| formula | system | theory | remark | result |
|---|---|---|---|---|
| a-WO3 with 4.1 OH/nm² (W native oxide model) | reaction O-H* + Hf(OtBu)4 → O-Hf(OtBu)3* + tBuOH (Hf(OtBu)4 = tetrakis(tert-butoxo)hafnium), 1.46 nm² cell, gas at 10 Pa | transition-state theory on ωB97M-V//r2SCAN+rVV10 | not checked against measurements; an upper limit; one patch of a glass that a learned potential made | Arrhenius activation energy of desorption of the gaseous product (250 °C) 1.16 eV; log10 of the rate constant of desorption of the gaseous product in s⁻¹ (250 °C) 7.7 |
| OH/NH-covered β-Si3N4(0001), with 6.0 OH nm⁻² and 6.0 NH nm⁻² | reaction O-H* + HfCp2Me2 → O-Hf(C5H5)2Me* + CH4 (HfCp2Me2 = bis(cyclopentadienyl)dimethylhafnium), 1.50 nm² cell, gas at 10 Pa | transition-state theory on r2SCAN+rVV10 | not checked against measurements; the slab has a lower form | Arrhenius activation energy of desorption of the gaseous product (250 °C) 0.09 eV; log10 of the prefactor of desorption of the gaseous product in s⁻¹ (250 °C) 13.2; log10 of the rate constant of desorption of the gaseous product in s⁻¹ (250 °C) 12.4 |
| OH-terminated amorphous HfO2 (6.7 OH nm⁻²) | reaction [C2H3O2]* + Ru(tmm)(CO)3 → [C2H3O2]Ru(tmm)(CO)2* + CO (Ru(tmm)(CO)3 = tricarbonyl(trimethylenemethane)ruthenium) at a full inhibitor layer of acetic acid (bound by AcOH + OH* → C2H3O2* + H2O; 6.7 per nm²), less one molecule per cell,, 1.19 nm² cell, gas at 10 Pa | transition-state theory on optB88-vdW//r2SCAN+rVV10 | not checked against measurements; one patch of a glass that a learned potential made; with estimated vibrations | Arrhenius activation energy of desorption of the gaseous product (250 °C) 0.22 eV; log10 of the rate constant of desorption of the gaseous product in s⁻¹ (250 °C) 11.8 |
| OH-terminated amorphous Al2O3 (7.2 OH nm⁻²) | reaction [C4H9O3P]H* + Hf(NMe2)4 → [C4H9O3P]Hf(NMe2)3* + HNMe2 (Hf(NMe2)4 = tetrakis(dimethylamido)hafnium) at a full inhibitor layer of butylphosphonic acid (bound by BuPO3H2 + OH* → PC4H10O3* + H2O; 5.4 per nm²), 1.11 nm² cell, gas at 10 Pa | transition-state theory on r2SCAN+rVV10 | not checked against measurements; a chelated product may be lower; a product has no bond to the surface, and might desorb; one patch of a glass that a learned potential made; other bonds change too; the reference layer relaxed to a lower form; the slab has a lower form; with estimated vibrations | Arrhenius activation energy of desorption of the gaseous product (250 °C) 0.64 eV; log10 of the prefactor of desorption of the gaseous product in s⁻¹ (250 °C) 16.8; log10 of the rate constant of desorption of the gaseous product in s⁻¹ (250 °C) 10.7 |
| amorphous TiO2 with 4.1 OH per nm² | reaction O-H* + MoOF4 → O-MoOF3* + HF, 1.46 nm² cell, gas at 10 Pa | transition-state theory on ωB97M-V//r2SCAN+rVV10 | not checked against measurements; one patch of a glass that a learned potential made | Arrhenius activation energy of desorption of the gaseous product (250 °C) 0.39 eV; log10 of the rate constant of desorption of the gaseous product in s⁻¹ (250 °C) 12.3 |
| clean (0001) facet of Ru | reaction C6H13S* + H2O → HexSH + OH* at a full inhibitor layer of hexanethiol (bound by HexSH → C6H13S* + ½ H2; 5.7 per nm²), 1.57 nm² cell, gas at 10 Pa | transition-state theory on rev-vdW-DF2//r2SCAN+rVV10 | r2SCAN+rVV10 missed its lab check on layers' densities and losses | Arrhenius activation energy of desorption of the gaseous product (250 °C) 1.52 eV; log10 of the rate constant of desorption of the gaseous product in s⁻¹ (250 °C) 4.6 |
| amorphous SiO2 with 4.1 OH per nm² | reaction [C2H3O2]* + WCl5 → Cl* + [C2H3O2]WCl4 at a full inhibitor layer of acetic acid (bound by AcOH + OH* → C2H3O2* + H2O; 3.4 per nm²), 1.45 nm² cell, gas at 10 Pa | transition-state theory on rev-vdW-DF2//r2SCAN+rVV10 | not checked against measurements; one patch of a glass that a learned potential made; the slab has a lower form; with estimated vibrations | Arrhenius activation energy of desorption of the gaseous product (400 °C) 0.67 eV; log10 of the rate constant of desorption of the gaseous product in s⁻¹ (400 °C) 13.0 |
| Mo native oxide, modeled as a-MoO3 with 4.1 OH/nm² | reaction O-H* + HfI4 → O-HfI3* + HI, 1.46 nm² cell, gas at 10 Pa | transition-state theory on r2SCAN+rVV10 | not checked against measurements; a structure isn't fully relaxed; one patch of a glass that a learned potential made | Arrhenius activation energy of desorption of the gaseous product (250 °C) 0.38 eV; log10 of the prefactor of desorption of the gaseous product in s⁻¹ (250 °C) 15.2; log10 of the rate constant of desorption of the gaseous product in s⁻¹ (250 °C) 11.5 |
| hydroxylated wurtzite ZnO(0001), with 5.6 bridging OH per nm² | reaction OH* + aniline → NHPh* + H2O, 1.08 nm² cell, gas at 10 Pa | transition-state theory on ωB97M-V//r2SCAN+rVV10 | not checked against measurements; the polar slab has an unscreened field | Arrhenius activation energy of desorption of the gaseous product (250 °C) 0.90 eV; log10 of the rate constant of desorption of the gaseous product in s⁻¹ (250 °C) 7.8 |
| OH-terminated amorphous Ta2O5 (4.7 OH nm⁻²) | reaction O-H* + Ru(EtCp)2 → O-Ru(EtCp)* + EtCpH (Ru(EtCp)2 = bis(ethylcyclopentadienyl)ruthenium) at a full inhibitor layer of butanethiol (bound by BuSH + OH* → C4H9S* + H2O; 3.1 per nm²), less one molecule per cell,, 1.27 nm² cell, gas at 10 Pa | transition-state theory on ωB97M-V//r2SCAN+rVV10 | not checked against measurements; one patch of a glass that a learned potential made; the slab has a lower form; with estimated vibrations | Arrhenius activation energy of desorption of the gaseous product (250 °C) 1.18 eV; log10 of the rate constant of desorption of the gaseous product in s⁻¹ (250 °C) 8.3 |
| hydroxylated (-111) surface of monoclinic ZrO2, with 4.5 bridging OH groups per nm² | reaction O-H* + MoCl5 → O-MoCl4* + HCl at a full inhibitor layer of aniline (bound by aniline + OH* → C6H6N* + H2O; 2.3 per nm²), less one molecule per cell,, 1.33 nm² cell, gas at 10 Pa | transition-state theory on rev-vdW-DF2//r2SCAN+rVV10 | not checked against measurements; with estimated vibrations | Arrhenius activation energy of desorption of the gaseous product (400 °C) 0.36 eV; log10 of the rate constant of desorption of the gaseous product in s⁻¹ (400 °C) 12.7 |
| Si(100)-(2×1), with one H on each dimer atom | reaction Mo(C6H6)2 → Mo(C6H6)* + C6H6, 1.18 nm² cell, gas at 10 Pa | transition-state theory on HSE06-D3(BJ)//r2SCAN+rVV10 | not checked against measurements; other bonds change too | Arrhenius activation energy of desorption of the gaseous product (250 °C) 0.37 eV; log10 of the rate constant of desorption of the gaseous product in s⁻¹ (250 °C) 11.5 |